Relaxed structures from a DFT study of an adlayer of cod on Al/Cu-terminated η2-CuAl(001) (axes b < c < a)

They can include metastable forms and reference structures, such as a clean host or a free molecule. Learned potentials proposed many of the starting structures, and made any amorphous part.

A slab (Al72C56Cu66H84), relaxed in rev-vdW-DF2 with the first 96 atoms held:
278
Lattice="12.7364 0 0 -3.9308 11.6078 0 0 0 32.5" pbc="T T F"
Al 2.988 1.012 6
Al 9.356 1.012 6
Cu 0.957 2.48 6.026
Cu 7.325 2.48 6.026
Al 1.677 4.881 6
Al 8.045 4.881 6
Cu -0.354 6.35 6.026
Cu 6.015 6.35 6.026
Al 0.367 8.75 6
Al 6.735 8.75 6
Cu -1.664 10.219 6.026
Cu 4.704 10.219 6.026
Al 0.236 0.08 6.053
Al 6.604 0.08 6.053
Al -1.074 3.949 6.053
Al 5.294 3.949 6.053
Al -2.385 7.819 6.053
Al 3.984 7.819 6.053
Cu 3.058 3.192 7.314
Cu 9.426 3.192 7.314
Cu 1.748 7.061 7.314
Cu 8.116 7.061 7.314
Cu 0.438 10.931 7.314
Cu 6.806 10.931 7.314
Cu 5.284 1.789 7.399
Cu 11.652 1.789 7.399
Cu 3.973 5.659 7.399
Cu 10.341 5.659 7.399
Cu 2.663 9.528 7.399
Cu 9.031 9.528 7.399
Al 0.909 2.464 8.638
Al 7.277 2.464 8.638
Al -0.401 6.334 8.638
Al 5.967 6.334 8.638
Al -1.711 10.203 8.638
Al 4.657 10.203 8.638
Al 3.487 1.181 8.86
Al 9.855 1.181 8.86
Al 2.177 5.05 8.86
Al 8.545 5.05 8.86
Al 0.866 8.919 8.86
Al 7.235 8.919 8.86
Al 4.754 3.767 9.083
Al 11.123 3.767 9.083
Al 3.444 7.636 9.083
Al 9.812 7.636 9.083
Al 2.134 11.505 9.083
Al 8.502 11.505 9.083
Cu 1.69 0.572 10.321
Cu 8.059 0.572 10.321
Cu 0.38 4.442 10.321
Cu 6.748 4.442 10.321
Cu -0.93 8.311 10.321
Cu 5.438 8.311 10.321
Cu 2.605 3.039 10.406
Cu 8.974 3.039 10.406
Cu 1.295 6.908 10.406
Cu 7.663 6.908 10.406
Cu -0.015 10.777 10.406
Cu 6.353 10.777 10.406
Al 3.986 1.35 11.72
Al 10.354 1.35 11.72
Al 0.37 2.282 11.668
Al 6.738 2.282 11.668
Cu 4.707 3.75 11.694
Cu 11.075 3.75 11.694
Al 2.676 5.219 11.72
Al 9.044 5.219 11.72
Al -0.941 6.151 11.668
Al 5.427 6.151 11.668
Cu 3.397 7.62 11.694
Cu 9.765 7.62 11.694
Al 1.366 9.088 11.72
Al 7.734 9.088 11.72
Al -2.251 10.02 11.668
Al 4.117 10.02 11.668
Cu 2.086 11.489 11.694
Cu 8.455 11.489 11.694
Cu 1.75 0.593 12.982
Cu 8.119 0.593 12.982
Cu 0.44 4.462 12.982
Cu 6.808 4.462 12.982
Cu -0.87 8.331 12.982
Cu 5.498 8.331 12.982
Cu 2.666 3.059 13.067
Cu 9.034 3.059 13.067
Cu 1.355 6.928 13.067
Cu 7.723 6.928 13.067
Cu 0.045 10.798 13.067
Cu 6.413 10.798 13.067
Al 4.659 3.734 14.305
Al 11.028 3.734 14.305
Al 3.349 7.604 14.305
Al 9.717 7.604 14.305
Al 2.039 11.473 14.305
Al 8.407 11.473 14.305
Al 7.17 2.413 14.496
Al 4.604 10.16 14.502
Al -0.399 6.325 14.592
Al 5.968 6.34 14.62
Al -1.757 10.216 14.594
Al 9.79 1.184 14.731
Al 0.935 2.494 14.651
Al 2.156 5.041 14.714
Al 8.545 5.024 14.672
Al 3.421 1.185 14.837
Al 0.824 8.884 14.793
Al 7.201 8.936 14.777
Cu 11.799 1.822 15.975
Cu 6.334 4.3 16.016
Cu 4.111 5.713 16.031
Cu 10.521 5.72 16.005
Cu 2.849 9.552 15.958
Cu 7.589 0.381 16.133
Cu 1.224 0.453 16.112
Cu 5.396 1.951 16.128
Cu -0.064 4.323 16.085
Cu -1.307 8.181 16.082
Cu 9.251 9.47 16.14
Cu 5.02 8.084 16.158
Al 1.214 11.282 16.997
Al 7.81 2.644 17.148
Cu 8.46 5.007 17.091
Al 7.829 11.186 17.14
Cu 9.738 1.061 17.199
Cu 1.95 5.091 17.184
Al 5.224 10.269 17.193
Cu 7.208 8.602 17.272
Cu 3.24 1.255 17.415
Al 10.581 3.537 17.399
Cu 0.806 8.937 17.361
Al 2.834 7.414 17.547
Al -1.432 10.315 17.532
Al 4.064 3.688 17.572
Al -0.136 6.532 17.617
Al 6.284 6.241 17.657
Al 9.418 7.289 17.722
Al 1.004 2.68 17.766
H 2.55 11.276 18.623
H 4.014 9.143 18.91
C 1.894 9.286 19.22
H 9.551 1.211 19.318
H 12.182 1.406 19.316
C 11.311 3.373 19.279
C 3.173 8.498 19.255
C 2.724 0.651 19.372
H 1.773 1.186 19.425
C 4.663 4.285 19.426
C 5.814 5.288 19.44
H 10.061 5.603 19.441
C -0.222 2.459 19.464
H -1.09 4.404 19.465
C 10.267 6.683 19.54
C -0.963 6.943 19.486
C -1.587 10.795 19.476
C 2.038 10.771 19.486
H -0.832 8.037 19.576
H 1.042 11.209 19.59
H 7.174 3.639 19.734
H 9.234 3.681 19.749
H 5.072 3.337 19.813
H 9.276 9.746 19.842
H 7.951 5.216 19.896
H 0.539 5.379 19.924
H 2.978 5.57 19.905
H 1.126 8.846 19.875
H -0.771 10.194 19.917
H 4.7 1.377 20.009
H 5.556 6.181 20.035
C 7.027 4.664 20.13
C 10.083 3.127 20.178
H 2.689 3.891 20.237
H -3.531 11.456 20.185
C 9.62 1.689 20.335
C 3.469 4.666 20.298
H 4.298 7.056 20.315
C -2.875 10.576 20.277
C 3.681 1.254 20.404
C 0.099 6.271 20.41
H 8.354 7.111 20.448
H 3.986 11.051 20.355
H 0.936 6.984 20.473
H 3.345 2.272 20.62
C 3.597 7.851 20.564
H 6.752 0.723 20.727
H 8.567 1.704 20.673
C 9.424 7.215 20.713
C 2.943 11.235 20.663
H 9.589 8.285 20.804
C 0.408 2.585 20.86
H 1.274 1.921 20.958
H 0.795 3.606 20.995
H 2.736 7.362 21.046
H 5.034 9.382 21.105
C 10.372 0.763 21.231
H 10.211 3.573 21.178
H 6.006 11.366 21.304
C 4.302 8.73 21.617
H 0.075 11.04 21.554
C 3.798 0.498 21.746
C 6.906 4.601 21.677
C 3.831 4.901 21.797
H -1.04 5.057 21.772
C -0.262 5.832 21.84
H -1.825 9.528 21.845
C -2.645 10.265 21.782
H 4.43 5.822 21.875
C 11.444 1.007 21.997
H 9.785 5.505 22.021
H 6.66 5.623 22.025
C 2.708 10.617 22.006
C -0.491 2.274 22.093
H 7.901 4.373 22.088
C 9.621 6.591 22.126
H 4.683 0.913 22.248
H 9.196 9.745 22.159
H 11.591 3.126 22.309
C 5.935 3.618 22.278
H 0.63 5.339 22.267
H 4.89 8.066 22.274
C 4.607 3.773 22.396
H 2.9 5.077 22.363
C 3.336 9.519 22.438
H 11.777 0.172 22.619
C 2.641 0.608 22.686
H 6.384 2.718 22.713
H 8.68 6.702 22.685
H 1.998 11.096 22.678
C -2.356 11.409 22.711
C -0.716 6.913 22.762
H 4.038 2.996 22.912
C -2.008 7.227 22.913
H 0.182 2.203 22.962
H 9.547 2.846 23.126
H 7.906 1.242 23.219
H 7.128 8.25 23.235
H 0.047 7.457 23.332
H 2.691 1.405 23.436
H 3.088 9.136 23.433
H -3.092 11.589 23.499
H -2.289 8.014 23.618
C 9.135 2.699 24.131
H 5.475 9.884 24.064
H 9.209 0.588 24.164
C 8.426 1.371 24.187
C 7.301 8.653 24.246
H 8.071 9.44 24.166
H 10.046 4.492 24.514
H 4.332 7.813 24.652
C 5.99 9.277 24.828
H 6.901 0.121 25.027
C 9.444 3.697 24.976
H 7.292 6.569 25.029
C 7.669 7.578 25.235
C 7.435 1.042 25.312
H 6.68 1.844 25.373
C 5.052 8.218 25.373
H 6.286 9.961 25.64
C 9.21 4.005 26.431
H 9.027 5.091 26.497
C 7.969 7.913 26.497
C 8.114 0.837 26.633
H 7.156 3.372 26.648
C 5.028 7.667 26.601
H 8.293 8.945 26.695
H 4.288 6.874 26.759
H 4.482 11.42 26.882
H 10.173 3.854 26.959
C 8.103 3.273 27.206
C 8.418 1.832 27.472
H 7.173 6.149 27.458
C 7.33 7.221 27.655
C 5.932 7.93 27.781
H 6.116 9.012 27.901
H 7.962 3.798 28.165
H 8.966 1.607 28.393
H 7.879 7.326 28.604
H 5.438 7.588 28.704
